{"compound": "oxidative addition of Si2H6 to Rh(C2H4)2(acac) in the gas phase, giving Rh(C2H4)2(SiH3)2(acac)", "system": "acac: acetylacetonate", "method": "ωB97M-V//ωB97X-D3(BJ)", "remark": "this method missed its lab check on activation energies", "H(TS) − H(separated reactants) at 298 K on the singlet (S = 0) surface [kJ/mol]": 50.1}
{"compound": "gas-phase protolysis W((CH3)3CN)2(N(CH3)2)2 + N2H4 → W((CH3)3CN)2(N(CH3)2)(NH2NH) + HN(CH3)2", "method": "r2SCAN-D4//ωB97X-D3(BJ)", "remark": "the same calculation in ωB97M-V missed its lab check on activation energies", "H(TS) − H(separated reactants) at 298 K on the singlet (S = 0) surface [kJ/mol]": 25.3}
{"compound": "gas-phase oxidative addition Rh(C2H4)Cp + HF → RhH(C2H4)CpF", "method": "PBE0-D3(BJ)//ωB97X-D3(BJ)", "remark": "the same calculation in ωB97M-V missed its lab check on activation energies", "H(TS) − H(separated reactants) at 298 K on the singlet (S = 0) surface [kJ/mol]": 17.8}
{"compound": "gas-phase reaction SnH3(CH3) + H2 → SnH4 + CH4", "method": "PW6B95-D3(BJ)//ωB97X-D3(BJ)", "remark": "the same calculation in ωB97M-V missed its lab check on activation energies", "H(TS) − H(separated reactants) at 298 K on the singlet (S = 0) surface [kJ/mol]": 284.0}
{"compound": "the gas-phase ligand exchange WH3(O)Cl + SiH4 → WH4(O) + SiH3Cl", "method": "ωB97M-V//ωB97X-D3(BJ)", "remark": "not checked against measurements; the saddle lies below the separated products", "H(TS) − H(separated reactants) at 298 K on the singlet (S = 0) surface [kJ/mol]": 69.9}
{"compound": "the gas-phase oxidative addition Ru(cod)(CO)2 + SiH2Cl2 → RuH(SiHCl2)(cod)(CO)2", "system": "cod: 1,5-cyclooctadiene", "method": "PBE0-D3(BJ)//ωB97X-D3(BJ)", "remark": "the same calculation in ωB97M-V missed its lab check on activation energies", "H(TS) − H(separated reactants) at 298 K on the singlet (S = 0) surface [kJ/mol]": -15.5}
{"compound": "the gas-phase abstraction Cu(Me-amd) + H → Cu(CH3NC(CH3)NCH2) + H2", "system": "Me-amd: N,N'-dimethylacetamidinate", "method": "r2SCAN-D4//ωB97X-D3(BJ)", "remark": "the same calculation in ωB97M-V missed its lab check on activation energies", "Δ‡H at 298 K (doublet PES, referenced to separated reactants) [kJ/mol]": -133.5}
{"compound": "gas-phase protolysis Mo((CH3)3CN)2Cl2 + HI → Mo((CH3)3CN)2ClI + HCl", "method": "ωB97M-V//ωB97X-D3(BJ)", "remark": "this method missed its lab check on activation energies", "H(TS) − H(separated reactants) at 298 K on the singlet (S = 0) surface [kJ/mol]": 34.4}
{"compound": "the gas-phase oxidative addition MoCl4 + Cl2 → MoCl6", "method": "CCSD(T)//ωB97X-D3(BJ)", "remark": "the same calculation in ωB97M-V missed its lab check on activation energies; its basis overbinds saddles with such heavy atoms, so the barrier is probably too low", "ΔH‡(298 K) relative to separated reactants on the triplet surface [kJ/mol]": 87.7}
{"compound": "gas-phase protolysis NbH3Cp2 + N2H4 → NbH3(NH2NH)Cp + CpH", "method": "r2SCAN-D4//ωB97X-D3(BJ)", "remark": "the same calculation in ωB97M-V missed its lab check on activation energies", "H(TS) − H(separated reactants) at 298 K on the singlet (S = 0) surface [kJ/mol]": 99.6}
{"compound": "gas-phase abstraction WH2Cp2 + O → WHCp2 + OH", "method": "ωB97M-V//ωB97X-D3(BJ)", "remark": "this method missed its lab check on activation energies; the saddle lies below the separated products; strong spin-orbit coupling is left out", "ΔH‡(298 K) relative to separated reactants on the triplet surface [kJ/mol]": -161.1}
{"compound": "gas-phase silylation NbH3Cp2 + Si2H6 → NbH2(SiH3)Cp2 + SiH4", "method": "PW6B95-D3(BJ)//ωB97X-D3(BJ)", "remark": "not checked against measurements", "H(TS) − H(separated reactants) at 298 K on the singlet (S = 0) surface [kJ/mol]": 163.3}
{"compound": "O-atom transfer IrH(PF3)3(g) + N2O(g) → IrH(O)(PF3)3(g) + N2(g)", "method": "ωB97M-V//ωB97X-D3(BJ)", "remark": "this method missed its lab check on activation energies; strong spin-orbit coupling is left out; a far lower saddle may exist", "H(TS) − H(separated reactants) at 298 K on the singlet (S = 0) surface [kJ/mol]": 152.8}
{"compound": "the gas-phase addition OsO4 + H2S → OsO3(OH)(SH)", "method": "PW6B95-D3(BJ)//ωB97X-D3(BJ)", "remark": "not checked against measurements", "H(TS) − H(separated reactants) at 298 K on the singlet (S = 0) surface [kJ/mol]": 111.9}
{"compound": "the gas-phase protolysis BCl2OH + H2O → BCl(OH)2 + HCl", "method": "PW6B95-D3(BJ)//ωB97X-D3(BJ)", "remark": "the same calculation in ωB97M-V missed its lab check on activation energies", "H(TS) − H(separated reactants) at 298 K on the singlet (S = 0) surface [kJ/mol]": 43.8}
{"compound": "the gas-phase ligand exchange MoH(O)2Br + SiH4 → MoH2(O)2 + SiH3Br", "method": "PBE0-D3(BJ)//ωB97X-D3(BJ)", "remark": "not checked against measurements; the saddle lies below the separated products", "H(TS) − H(separated reactants) at 298 K on the singlet (S = 0) surface [kJ/mol]": 70.2}
{"compound": "the gas-phase protolysis InF3 + PH3 → In(PH2)F2 + HF", "method": "PBE0-D3(BJ)//ωB97X-D3(BJ)", "remark": "the same calculation in ωB97M-V missed its lab check on activation energies", "H(TS) − H(separated reactants) at 298 K on the singlet (S = 0) surface [kJ/mol]": -8.9}
{"compound": "gas-phase reaction CoCp2 + C6H5OH → Co(OC6H5)Cp + CpH", "system": "second reactant: a molecular model of a phenolic hydroxyl; surface modeled: an oxidised carbon mask, or a resist", "method": "ωB97M-V//ωB97X-D3(BJ)", "remark": "not checked against measurements; the saddle lies below the separated products", "ΔH‡(298 K) from separated reactants on the quartet surface [kJ/mol]": 55.3}
{"compound": "Ni(CO)3 + HF → NiHF(CO)3 (gas phase, oxidative addition)", "method": "CCSD(T)//ωB97X-D3(BJ)", "remark": "the same calculation in ωB97M-V missed its lab check on activation energies; a large T1 diagnostic; its basis overbinds saddles with such heavy atoms, so the barrier is probably too low", "H(TS) − H(separated reactants) at 298 K on the singlet (S = 0) surface [kJ/mol]": 140.3}
{"compound": "gas-phase reaction HfCpCl3 + Si(NH2)(OSiH3)3 → Hf(NHSi(OSiH3)3)CpCl2 + HCl", "system": "second reactant: a molecular model of an amino group on oxide; surface modeled: silicon oxynitride", "method": "ωB97M-V//ωB97X-D3(BJ)", "remark": "not checked against measurements; the saddle lies below the separated products; another of the model's groups binds in the highest saddle, which may lie too low", "H(TS) − H(separated reactants) at 298 K on the singlet (S = 0) surface [kJ/mol]": 25.9}
{"compound": "gas-phase abstraction ScCp2Cl + CH3 → ScCp2 + CH3Cl", "method": "ωB97M-V//ωB97X-D3(BJ)", "remark": "this method missed its lab check on activation energies; the saddle lies below the separated products", "Δ‡H at 298 K (doublet PES, referenced to separated reactants) [kJ/mol]": 108.4}
{"compound": "the gas-phase oxidative addition PtCl2(CO) + HF → PtHCl2F(CO)", "method": "r2SCAN-D4//ωB97X-D3(BJ)", "remark": "the same calculation in ωB97M-V missed its lab check on activation energies", "H(TS) − H(separated reactants) at 298 K on the singlet (S = 0) surface [kJ/mol]": 81.5}
{"compound": "the gas-phase addition OsO4 + HI → OsO3(OH)I", "method": "PW6B95-D3(BJ)//ωB97X-D3(BJ)", "remark": "not checked against measurements", "H(TS) − H(separated reactants) at 298 K on the singlet (S = 0) surface [kJ/mol]": 79.0}
{"compound": "abstraction (EtCp)Rh(CO)2 + OH → Rh(cyclo[C(CHCH3)CHCHCHCH])(CO)2 + H2O in the gas phase", "method": "PBE0-D3(BJ)//ωB97X-D3(BJ)", "remark": "the same calculation in ωB97M-V missed its lab check on activation energies", "Δ‡H at 298 K (doublet PES, referenced to separated reactants) [kJ/mol]": -38.8}